Simulation summary

r²SCAN+rVV10 predicts that the etch step Cl(g) → Cl (on its neighbour Si), with none of the surface's bonds parted (the first reaction of Cl• near the C-Si back bond of (*Si)2(*SiCl)CCl; C in place of the reacting Si atom) on dimer-reconstructed Si(100)-(2×1) surface with each dimer atom capped by one Cl (1.18 nm² cell) (remark: its electronic state is in doubt; the etchant has already bound at the start; the saddle may be that of another motion) has an interatomic Si-Cl distance in the activated complex (bond made by the reaction) of 2.53 Å and a lower bound on the magnitude of the transition-state imaginary frequency of 154 cm-1. r²SCAN+rVV10 gives the etch step (*O)3SiCl + HCl(g) + H2O(g) → (*O)2SiCl2 + *OH + H2O(g) (HCl breaking the Si-O back bond, with H2O as the proton's relay) on α-cristobalite SiO$_{2}$(101) surface with a coverage of 4.9 Cl/nm² (1.63 nm² cell) a Si-Cl distance at the transition state (a bond that the reaction forms) of 2.08 Å, a transition-state O-H distance, shorter of the two bonds made of 0.96 Å, a transition-state O-H distance, longer of the two bonds made of 1.00 Å, a chlorine–hydrogen separation in the transition state for the bond that breaks of 3.49 Å, an oxygen–hydrogen separation in the transition state for the bond that breaks of 1.62 Å and a silicon–oxygen separation in the transition state for the bond that breaks of 2.31 Å.